A Li dopant on a Mo site in TaMoN (P4/nmm) (6.25% Li substitution) was studied in r2SCAN+SOC, where its mean density of states in a window of roughly ±0.4 eV centred on EF equals 0.291 states/eV per atom.

Within r2SCAN+SOC, the (100) surface of SrAuZnSi2 (I-4m2) (4.3 Å film) is found to have a mean density of states in a window of roughly ±0.2 eV centred on EF of 0.300 states/eV per atom.